- adsorbate-free Al(111), Si atom (bonded to N and 3 C) of intact adsorbed SiMe3(NMe2), at a coverage of 0.91/nm²: RPBE ΔSCF on r2SCAN+rVV10 geometries (remark: not checked against measurements; the hole is probably overscreened in this small cell) core-level Si 2p3/2 binding-energy shift (relative to Si bonded to N and 3 C in gaseous SiMe3(NMe2), after adding the adsorbate-free surface's work function) 0.05 eV
- B2 NiAl (space group Pm-3m), Ti on Ni's site: DFT-PBEsol (remark: not checked against measurements) principal value of the isotropic elastic dipole tensor, P (positive = expansive) 9.9 eV
- CHNH* → CNH* + H* on Rh(111): harmonic transition-state theory on r2SCAN+rVV10//rev-vdW-DF2 (remark: the same calculation in rev-vdW-DF2 missed its lab check on barriers; the slab's lower magnetic state isn't used) log10 k_fwd (s⁻¹) at 200 °C 6.7, log10 k_fwd (s⁻¹) at 300 °C 8.0, log10 k_fwd (s⁻¹) at 400 °C 8.8, log10 k_b (s⁻¹ per site, unit coverages) at 300 °C 5.2
- vacancy-compensated Ba-doped Pca2₁ ZrO₂, Ba on 3.12% of cation sites and vacancies on 1.56% of O sites, (001) film, +2% biaxial strain, one Zr₃₁BaO₆₃ SQS, lowest-barrier unconstrained switching path found, 32 f.u.: HSE06 on r2SCAN+rVV10 geometries (remark: not checked against measurements; the path passes a structure below both polar states; its saddle is one of uniform reversal) switching barrier E_b 12.4 meV per formula unit